DFT results

Calculations on C4H10CaN8O6 (P-1) with r²SCAN+rVV10 yield a field gradient Vzz (Ca) of 2.12 ×10²¹ V/m², a field gradient's asymmetry (Ca) of 0.93, a quadrupole coupling size (Ca) of 2.09 MHz and a highest NQR line (Ca) of 0.406 MHz.
Calculations on HfVAl6 (P4/mmm) with r2SCAN yield a magnetisation of 0.009 T and a spin polarisation at Fermi level of -8 %.
Calculations on Sr2CaInO (P4/mmm) with r²SCAN+rVV10 yield a resistivity times mean free path along worst axis of 43.4 ×10⁻¹⁶ Ω m².
With r²SCAN+rVV10, we obtain for Tl2ZrBr2Cl4 (C2/m) an electron density of states mass of 3.6 m_e, an effective density of conduction states at 300 K of 1.7e+20 per cm³, a distance to the next conduction band of 0.00 eV, a hole mass of 1.7 m_e, a hole density of states mass of 3.8 m_e and an effective density of valence states at 300 K of 1.9e+20 per cm³.
With r2SCAN, we obtain for HfZn2Ge (P4/mmm) a mean Bader basin volume (Hf) of 14.4 Å³, a mean Bader basin volume (Zn) of 15.1 Å³ and a mean Bader basin volume (Ge) of 19.7 Å³.
With r2SCAN, we obtain for CsCd2F6 (P-31m) an interband ε2 (3 eV) of 0.01 and an interband ε2 (5 eV) of 0.04.
With r2SCAN, we obtain for Hf4Al2CN (P-3m1) a nearest neighbours (Hf–C) of 2.25 Å, a nearest neighbours (Hf–N) of 2.25 Å and a nearest neighbours (Hf–Al) of 2.94 Å.
Calculations on RaCaFe4O8 (P-31m) with r²SCAN+U yield an energy above hull of 0.0 meV/atom, a density of 5.17 g/cm³ and a formation energy with spin-orbit coupling of -2.174 eV/atom.
Calculations on Li3CaCrN3 (R-3) with r2SCAN yield a mean Bader charge (Li) of 0.86 e, a mean Bader charge (Ca) of 1.48 e, a mean Bader charge (Cr) of 1.29 e and a mean Bader charge (N) of -1.78 e.
With HSE06, we obtain for CsK3Mg2Sn2 (Pm) a computed band gap of 0.46 eV.
With r2SCAN, we obtain for Hf2ZrRu3 (P-3m1) an interband ε2 (0.5 eV) of 22, an interband ε2 (0.75 eV) of 37, an interband ε2 (1 eV) of 26, an interband ε2 (1.25 eV) of 23, an interband ε2 (1.5 eV) of 22 and an interband ε2 (2 eV) of 23.
Calculations on CsUSe2 (R-3m) with HSE06 yield a computed least direct gap of 0.66 eV.
With r²SCAN+rVV10 shifted to the HSE06 gap, we obtain for Ag3TeS3Br (R3m) a computed onset above band gap of 0.17 eV, an onset of direct absorption at 10 per μm of 2.72 eV, a direct absorption at 589 nm of 0.00 per μm and an efficiency of an ideal solar cell 0.5 μm thick by direct absorption of 14.9 %.
With r2SCAN, we obtain for NbPd12Zn3 (P4/mmm) a nearest neighbours (Pd–Zn) of 2.70 Å, a nearest neighbours (Pd–Pd) of 2.74 Å and a nearest neighbours (Nb–Pd) of 2.75 Å.
With r²SCAN+U, we obtain for CoMo2Sb2O10 (C2/c) a hole mass (at 13° from the normal to the ab plane) of 2.0 m_e, a hole mass (along b) of 4.2 m_e and a hole mass (at 13° from a) of 5.5 m_e.
With HSE06, we obtain for Sr2FeF7 (P21/c) a computed band gap of 5.44 eV.